First-principles data

formula & space group & case & functional & remark & hole mass (harmonic mean over directions) [m_e] \\
\hline
Sc5AgSe8 & No. 82 & - & BEEF-vdW & - & 0.801 \\
SnGeSi4N8 & No. 6 & +0.5% uniaxial strain parallel to [100] & DFT-r2SCAN & doubtful & 1.373 \\
Al2Te2ClBr & No. 8 & - & MS-PBEl & - & 0.507 \\
InGeS3 & No. 12 & - & vdW-DF-cx & doubtful & 0.813 \\